Computed values

Compound  Space group  Theory  Remark  Volume per atom [Å³/atom]
AlBaCa2  Cmcm, #63  MACE-MPA-0 (machine-learned potential)  doubtful: it relaxed to a cell whose proportions differ from the given one's by over 8%  39.5